2H-AgCoO2 (P63/mmc) was studied in r2SCAN (remark: without LO-TO splitting), where its ω_max(Γ) equals 674 cm^-1.

GaAlP2 (R3m, #160) was studied in SevenNet-0 (machine-learned potential) (remark: without LO-TO splitting), where its ω_max(Γ) equals 374 cm^-1.

Within PET-OMat-S (machine-learned potential), NbRuNiSi2 (I-4m2, #119) (remark: without LO-TO splitting) is found to have an ω_max(Γ) of 516 cm^-1.

Within r2SCAN, Ti3VSi2Ge2 (Pmmm, #47) (under 12 GPa) (remark: without LO-TO splitting) is found to have an ω_max(Γ) of 404 cm^-1.